Calculations on Mn replacing Mg (Mn_Mg) in CaTi2O4-type MgAl₂O₄ (substitution level 1/6) with PBEsol yield a total spin magnetic moment of the cell of 5 Bohr magnetons and a largest atomic spin magnetic moment of 4.194 Bohr magnetons.